| Crystal | Space group | Theory | Remark | Formation enthalpy [eV atom⁻¹] | measured |
|---|---|---|---|---|---|
| trigonal Ga2Al4Sb3As3 | P3m1 | PBEsol+D3(BJ) | - | -0.2 | - |
| hexagonal Ca3P2 (calcium phosphide) | P63/mmc | DFT-LDA | doubtful: it includes the strain energy of another functional's geometry | -1.0 | Ca3P2 (phase not stated): formation enthalpy -120 kcal/mol (298 K) |
| monoclinic CrZn6Ga6 | C2/m | DFT (r2SCAN) | - | 0.1 | - |
| tetragonal WMo5Al2 | P-4m2 | BEEF-vdW | doubtful: it includes the strain energy of another functional's geometry | -0.2 | - |
| Ta3SnSi | Cmmm | PET-OMat-S (machine-learned potential) | - | -0.2 | - |
| Cr4Mo3 | C2/m | DFT (r2SCAN) | doubtful: the reference from which the result counts may be unsound | 0.3 | - |
| monoclinic C6Br4S4 | P21/c | rVV10 | - | 0.2 | - |
| rhombohedral SnGe3C6 | R3m | rSCAN | doubtful: it includes the strain energy of another functional's geometry | 1.1 | - |
| SnRhF6 | R-3 | SevenNet-l3i5 (machine-learned potential) | - | -2.0 | - |
| hexagonal BaPt3Cu2 | P6/mmm | hybrid DFT (HSE06) | - | -0.6 | - |
| orthorhombic Sr2CrO3H | Immm | rMS-RPBEl | not the ground state; doubtful: it includes the strain energy of another functional's geometry | -2.0 | - |
| cubic YV4Cu3O12 | Im-3 | DFT-LDA | doubtful: it includes the strain energy of another functional's geometry | -2.4 | - |